Calculated properties

IGZO (P2/m), nitrogen atom occupying an oxygen lattice site, cation-ordered model, O sublattice site surrounded by 2 Ga + 2 Zn at 1.99 Å on average, spin moment 2 μB at charge +1 and 1 μB at charge 0, higher-energy local minimum at charge 0
functional: r2SCAN
remark: one charge is never the lowest (negative U)
mass-weighted displacement ΔQ between the charge states (+1/0): 1.64 amu^½ Å
largest displacement of an atom between the charge states (+1/0): 0.11 Å

wurtzite gallium nitride, copper atom occupying a gallium lattice site, total magnetic moment 2 μB for q = 0 and 1 μB for q = -1
functional: HSE06
mass-weighted displacement ΔQ between the charge states (0/-1): 1.22 amu^½ Å
largest displacement of an atom between the charge states (0/-1): 0.09 Å

alpha-alumina, phosphorus atom occupying an oxygen lattice site, total magnetic moment 0 μB for q = +3 and 1 μB for q = +2, metastable configuration at q = +2
functional: HSE06
remark: it has rearranged away from the named sites; one charge is never the lowest (negative U)
mass-weighted displacement ΔQ between the charge states (+3/+2): 4.02 amu^½ Å
largest displacement of an atom between the charge states (+3/+2): 0.59 Å

silicon-I, defect pair of carbon at an interstitial site and substitutional gallium, total magnetic moment 0 μB for q = +1 and 1 μB for q = 0, metastable configuration at q = +1
functional: HISS
remark: one charge would lose its carrier to a band
mass-weighted displacement ΔQ between the charge states (+1/0): 0.83 amu^½ Å
largest displacement of an atom between the charge states (+1/0): 0.07 Å